Task: estimate the DFT (r2SCAN) result for Sr3SnS4 in R3m.
Answer: strongest IR peak position 190 1/cm, IR intensity of the strongest mode 1547 km/mol per formula unit, summed intensity of all IR-active modes per unit volume 15.21 km/mol per Å³, strength of the most intense infrared absorption line normalised to the summed strength of all lines 46 % and highest zone-centre vibrational wavenumber excluding the longitudinal-optical (LO) shift 222 1/cm